{"compound": "the reaction CuI* → Cu* + I* on Al-terminated θ-CuAl2(001) precovered with 15.7 Al per nm²", "system": "1.46 nm² cell", "method": "rev-vdW-DF2", "remark": "this method puts whole depositions too far uphill; the surface itself rearranges; it may split as it lands; an adsorbed state may be short-lived", "surface reaction energy ΔE, each adsorbate in its own cell [eV]": -0.15}
{"compound": "reaction AlH(Cp)* → Al(Cp)* + H* on Al-terminated D023-ZrAl3(110)", "method": "RPBE//rev-vdW-DF2", "remark": "this method puts whole depositions too far uphill", "surface reaction energy ΔE, each adsorbate in its own cell [eV]": -0.10}
{"compound": "GaN(0001) with 0.75 ML F (relative to top-layer Ga)", "system": "etch step *GaF + HCl(g) → *GaF-Cl + H (on 1 N), where Cl is shared with Ga (HCl splitting its H-Cl bond), four-coordinate gallium site, initial bond distances 1.77 Å to fluorine and 1.95, 1.97 and 1.97 Å to nitrogen, 1.05 nm² cell", "method": "ωB97M-V//r2SCAN+rVV10", "remark": "not checked against measurements; other bonds change too; the polar slab has an unscreened field", "reaction energy from the separated reactants to the product [eV]": -0.98}
{"compound": "clean NiO(100) surface", "system": "etch step *OH + *OH → *O + H2O(g) (H2O forming from OH and a neighbouring OH; once the site has reacted with 2 HF), cell area 1.38 nm²", "method": "RPBE//r2SCAN+rVV10", "remark": "not checked against measurements; no Hubbard U; other bonds change too; the initial surface may have a lower form; the reference surface relaxed to a lower form", "reaction energy to separated products at the most favorable site found [eV]": 0.45}
{"compound": "amorphous sp² network of BN", "system": "reaction B-N + H2S → B-SH + H-N of one molecule with one B-N bond, local geometry of one bond selected for a low transition state: length 1.41 Å, B–N–B angles involving it 112° and 123°, 3 N nearest neighbours at the attacked B, 3 B at the leaving N", "method": "r2SCAN on r2SCAN+rVV10 geometries", "remark": "the same calculation in r2SCAN+rVV10 missed its lab check on reaction energies; the glass is a bond-switching model; other bonds change too; the attacked bond doesn't fully break", "Δ_rE relative to the infinitely separated molecule and glass, negative if exoergic [eV]": 0.57}
{"compound": "otherwise H-covered Ge(001)-2×1", "system": "reaction SiH2Cl2(g) → SiH2Cl* + Cl* (dissociative adsorption; SiH2Cl goes to the Ge atom and Cl to the B atom) at the two atoms of one dimer (bare Ge and bare B), 2.56 nm² cell", "method": "r2SCAN+rVV10", "remark": "not checked against measurements; its electronic state is in doubt", "reaction energy relative to the separated reactants [eV]": -1.19}
{"compound": "the reaction Hf(N(CH3)2)2(NH2)(Cp)* → Hf(N(CH3)2)2(Cp)* + NH2* on Hf/N-terminated HfN(100)", "method": "r2SCAN+rVV10//rev-vdW-DF2", "remark": "this method puts whole depositions too far uphill", "surface reaction energy ΔE, each adsorbate in its own cell [eV]": 0.32}
{"compound": "β-Si₃N₄(0001) functionalized with 6.0 NH₂ and 6.0 NH per square nanometer", "system": "reaction N-Zr(NMe2)3* + N2H4 → N-Zr(NMe2)2(NHNH2)* + HNMe2 (co-reactant's ligand exchange; following N-H* + Zr(NMe2)4 → N-Zr(NMe2)3* + HNMe2; the grafted Zr is bonded to one NH and one NH2 of the surface), simulation cell of area 1.50 nm²", "method": "r2SCAN+rVV10", "remark": "not checked against measurements", "E(separated products) − E(separated reactants) [eV]": -0.16, "E(separated products) − E(separated reactants) at the best site found [eV]": -0.37, "ΔE_rxn from separated reactants to products still adsorbed on the surface [eV]": -0.30, "ΔE for desorption of the volatile product [eV]": 0.14}
{"compound": "cleavage of SiHCl₃* into SiHCl₂* + Cl* on a tetragonal WSi₂(112) slab terminated by Si and pre-covered by 4.8 CH₃ per nm²", "system": "A = 1.24 nm²", "method": "optB88-vdW//rev-vdW-DF2", "remark": "not checked against measurements; the surface itself rearranges; the layer rearranges into a higher form than its reference, and a lower one may exist", "surface reaction energy ΔE, each adsorbate in its own cell [eV]": 0.24}
{"compound": "CH₃CH(CH₃)NCHCH₃* dissociating to CH₃CH(CH₃)NCCH₃* + H* on Al/Cu-terminated η2-CuAl(001) (b < c < a)", "method": "rev-vdW-DF2", "remark": "not checked against measurements", "surface reaction energy ΔE, each adsorbate in its own cell [eV]": 0.11}
{"compound": "cleavage of Si₂H₆* to 2 SiH₃* on Si-terminated CoSi₂(111) at 6.3 CH₂CHCH₂ nm⁻² precoverage", "system": "A = 1.12 nm²", "method": "rev-vdW-DF2", "remark": "not checked against measurements; the surface itself rearranges; the layer rearranges into a higher form than its reference, and a lower one may exist; the search may have missed a lower arrangement of the layer", "surface reaction energy ΔE, each adsorbate in its own cell [eV]": 0.93}
{"compound": "RuAl(110) with 4.0 fluorine atoms per square nanometre on the terrace", "system": "etch step *RuF + *F → RuF2(g) (the Ru is an adatom, and takes F from the terrace), cell area 1.00 nm²", "method": "r2SCAN+rVV10", "remark": "not checked against measurements; r2SCAN+rVV10's magnetism here may be an artefact", "reaction energy with the product kept adsorbed in its lowest-energy geometry found [eV]": 0.13}
{"compound": "the reaction BH3* → BH2* + H* on Rh(211) precovered with 1.7 acac per nm²", "system": "1.78 nm² cell, acac: acetylacetonate", "method": "optB88-vdW//rev-vdW-DF2", "remark": "not checked against measurements; an adsorbed state may be short-lived", "surface reaction energy ΔE, each adsorbate in its own cell [eV]": -0.32}
{"compound": "elementary step CNH₂* → NH₂* + C* on NiAl(100) with Al termination", "method": "RPBE//rev-vdW-DF2", "remark": "not checked against measurements", "surface reaction energy ΔE, each adsorbate in its own cell [eV]": -2.12}
{"compound": "CaMgSi₂O₆ in non-crystalline form", "system": "reaction Ca-O + NH3 → Ca-NH2 + H-O of one molecule with one Ca-O bond, representative site with a 2.44 Å Ca–O bond, target Ca bound to 5 O, leaving O bound to 1 Si, 1 Mg and 2 Ca inclined at 90°, 95° and 123° to the bond", "method": "r2SCAN on r2SCAN+rVV10 geometries", "remark": "the same calculation in r2SCAN+rVV10 missed its lab check on reaction energies; a learned potential made the glass; other bonds change too; the search is unsure in glasses with a metal", "Δ_rE relative to the infinitely separated molecule and glass, negative if exoergic [eV]": 1.85}
{"compound": "CH₃OH* dissociation into CH₃O* + H* on the Ir(211) surface at an acac coverage of 1.6 nm⁻²", "system": "1.82 nm² cell, acac: acetylacetonate", "method": "optB88-vdW//rev-vdW-DF2", "remark": "not checked against measurements; the layer has a lower arrangement that the search missed; the search may have missed a lower arrangement of the layer", "surface reaction energy ΔE, each adsorbate in its own cell [eV]": -0.48}
{"compound": "acac(ads) + H₂O₂(ads) → Hacac(ads) + OOH(ads) on Cu(111)", "system": "Hacac: acetylacetone (enol), acac: acetylacetonate", "method": "optB88-vdW//rev-vdW-DF2", "remark": "not checked against measurements", "surface reaction energy ΔE, each adsorbate in its own cell [eV]": -0.19}
{"compound": "CH₂CH* → CH₂* + CH* step on the ScSi(010) slab with Sc and Si in its terminating layer (bulk axis order c < a < b)", "method": "RPBE//rev-vdW-DF2", "remark": "not checked against measurements", "surface reaction energy ΔE, each adsorbate in its own cell [eV]": 0.73}
{"compound": "the reaction CH3CH2I* → C2H5* + I* on Pt(111)", "method": "RPBE//rev-vdW-DF2", "remark": "not checked against measurements", "surface reaction energy ΔE, each adsorbate in its own cell [eV]": -1.00}
{"compound": "LaAlO₃ in non-crystalline form", "system": "reaction Al-O + H2 → Al-H + H-O of one molecule with one Al-O bond, one representative site: d(Al–O) = 1.78 Å, attacked Al neighbors 4 O, leaving O neighbors 2 Al + 1 La, ∠Al–O–X = 114°, 122° from this bond", "method": "r2SCAN on r2SCAN+rVV10 geometries", "remark": "the same calculation in r2SCAN+rVV10 missed its lab check on reaction energies; a learned potential made the glass; other bonds change too; the search is unsure in glasses with a metal", "Δ_rE relative to the infinitely separated molecule and glass, negative if exoergic [eV]": 1.75}
{"compound": "SiICH₃* → CH₃* + SiI* step on the Si-terminated ZrSi₂(021) slab (bulk axes ordered c < a < b)", "method": "rev-vdW-DF2", "remark": "not checked against measurements", "surface reaction energy ΔE, each adsorbate in its own cell [eV]": -0.57}
{"compound": "hydrogen loss from adsorbed CH₃CH(CH₂)NCHCH (CH₃CH(CH₂)NCHCH* → CH₃C(CH₂)NCHCH* + H*) on the Ni/Si-terminated NiSi(010) slab with bulk axes b < a < c", "method": "optB88-vdW//rev-vdW-DF2", "remark": "not checked against measurements", "surface reaction energy ΔE, each adsorbate in its own cell [eV]": 0.19}
{"compound": "otherwise clean AlSb(110)", "system": "reaction Cl* + H* → HCl(g) (recombinative desorption) at two top atoms that face each other across a trough (Al-Cl and Sb-H), 1.61 nm² cell", "method": "r2SCAN+rVV10", "remark": "not checked against measurements", "E_rxn to fully separated products [eV]": 1.37}
{"compound": "Langmuir–Hinshelwood step Si₃H₈* + F* → SiH₃SiH₂SiH₂* + HF* on F-precovered (15.7 F per nm²), Si-terminated TaSi₂(101̄2)", "system": "A = 1.53 nm²", "method": "r2SCAN+rVV10//rev-vdW-DF2", "remark": "not checked against measurements; the surface itself rearranges; the layer rearranges into a lower form than its reference; an adsorbed state may be short-lived; it may split as it lands; the layer rearranges into a higher form than its reference, and a lower one may exist; the layer has a lower arrangement that the search missed; the search may have missed a lower arrangement of the layer; may include a further rebuilding of the surface", "surface reaction energy ΔE, each adsorbate in its own cell [eV]": 1.91}